CsN (#71) | DFT (r2SCAN) | highest Γ-point phonon frequency without LO–TO splitting: 1405 1/cm | Raman scattering efficiency of the strongest peak in the 700–1400 cm⁻¹ range: 0.0 10⁻⁹ per cm and steradian | total Raman dS/dΩ (non-LO modes, 700–1400 cm⁻¹): 0.0 10⁻⁹ per cm and steradian
Al₅Sb₃Te₃ (#25) | r2SCANh | heat of formation: -0.43 eV/atom
LaHg₂ (#191) | r2SCAN+D4 | theoretical density: 11.44 g/cc | energy above the lowest-energy combination of other phases: -27 meV per atom | Fermi-level density of states: 0.67 per eV per atom
Cd(OH)Cl (P63mc) | r2SCAN+D4 | compression modulus: 48 GPa
wolframite-type nickel molybdate (#13) | hybrid DFT (HSE06) (remark: without scattering by spins) | a-axis lattice thermal conductivity at room temperature (BTE, HSE06): 6.11 W m⁻¹ K⁻¹ | lattice contribution to the thermal conductivity along b at room temperature (Boltzmann transport, HSE06 hybrid functional): 4.43 W m⁻¹ K⁻¹ | lattice thermal cond. κ_latt ∥ c (T = 300 K, HSE06, Boltzmann eq.): 9.63 W m⁻¹ K⁻¹ | κL,avg (300 K, isotopically pure, BTE, HSE06): 6.81 W m⁻¹ K⁻¹ | HSE06 BTE lattice thermal conductivity κL in the best-conducting direction at room temperature: 9.66 W m⁻¹ K⁻¹
W₃Ni₂N (#213) | r2SCAN, from the Fermi surface | average plasma frequency ωp: 1.58 eV
Gd₃MgO (#221), temperature: 300, mass of: Mg, mass: 157.2 | Boltzmann equation in r2SCAN, with Mg's mass set to 157.2 (remark: without scattering by electrons or spins; metallic, and in good metals electrons carry most of the heat; the lattice part leaves out scattering by electrons, so may be too high) | directionally averaged κL at room temperature from the r2SCAN phonon BTE with one element's mass altered: 4.28 W m⁻¹ K⁻¹ | largest principal value of the r2SCAN BTE lattice thermal conductivity tensor at room temperature with the mass of one element artificially altered: 4.28 W m⁻¹ K⁻¹ | r2SCAN BTE phonon thermal conductivity κph in the direction of poorest heat conduction at room temperature, with one element assigned a different mass: 4.28 W m⁻¹ K⁻¹ | κ_lat anisotropy ratio (max/min) at room temperature from the r2SCAN phonon BTE with mass substitution on a single element: 1.00 | direction-averaged κL at room temperature without isotope scattering (r2SCAN phonon BTE, modified atomic mass for one element): 4.42 W m⁻¹ K⁻¹ | lattice thermal conductivity along the a axis at room temperature from the Boltzmann transport equation in r2SCAN with the atomic mass of one element changed: 4.28 W m⁻¹ K⁻¹
CuInSeS (#24) | DFT (r2SCAN) | heat of formation: -0.59 eV/atom